r2SCAN+rVV10 run on monoclinic RbAmCl6 in C2/m finished: electron effective mass along a = 0.73 m₀, conduction-band effective mass normal to the (001) plane = 36 m₀
r2SCAN+rVV10 run on trigonal Cs3MgSn2Cl9 in P-3m1 finished: mn* parallel to the (001) plane = 0.40 m₀, effective mass of electrons along the crystallographic c axis = 1.0 m₀
r2SCAN+rVV10 run on monoclinic C9H16N2O7S in P2_1 finished: electron effective mass along a = 4.3 m₀, me* along b = 12 m₀
r2SCAN+rVV10 run on CoOs(NH3)6(SCN)6 in P-1 finished: effective mass mn* for electrons 18° away from [11−1] = 27 m₀
r2SCAN+rVV10 run on monoclinic C2H10Cl2N2 in P2_1/c finished: CB effective mass me* at 7° from the a* direction = 0.58 m₀, me* along b = 0.80 m₀, electron m* at 7° relative to the c axis = 1.1 m₀
r2SCAN+U run on triclinic Ca2FeTeO6 in P-1 finished: electron m* at 17° relative to the c axis = 0.44 m₀, effective mass mn* for electrons 22° away from [011] = 0.51 m₀, electron effective mass in a direction tilted 18 degrees from the a axis = 0.63 m₀
r2SCAN+rVV10 run on hexagonal Rb2S2 in P-62m finished: mn* parallel to the (001) plane = 1.4 m₀, effective mass of electrons along the crystallographic c axis = 0.24 m₀
DFT (r2SCAN) run on monoclinic Rb2SrAs2O7 in C2/c finished: electron m* at 2° relative to the c axis = 0.48 m₀, conduction-band effective mass normal to that direction = 0.49 m₀
DFT (r2SCAN) run on monoclinic RaY2F8 in C2/m finished: electron effective mass me* at 12° from the (001) normal = 0.81 m₀, electron effective mass in a direction tilted 12 degrees from the a axis = 0.91 m₀, me* along b = 1.1 m₀
DFT (r2SCAN) run on monoclinic Rb3Tb2DyO6 in C2/m finished: electron effective mass along a = 0.56 m₀, me* along b = 0.56 m₀, conduction-band effective mass normal to the (001) plane = 0.63 m₀
r2SCAN+rVV10 run on LiHgCl3 in Cmc21 finished: effective mass of electrons along the crystallographic c axis = 0.43 m₀, electron effective mass along a = 0.50 m₀, me* along b = 0.70 m₀
DFT (r2SCAN) run on Ca2Tc3O8 in C2/m finished: electron m* at 3° relative to the c axis = 5.5 m₀, me* along b = 18 m₀